1. rhombohedral Mg₂HgZn₂Te₅ (R3m), at 2 GPa: DFT (LDA) computed energy band gap 0.9 eV
2. Ti3MoSi2 (P-3m1): HISS computed energy band gap 0.0 eV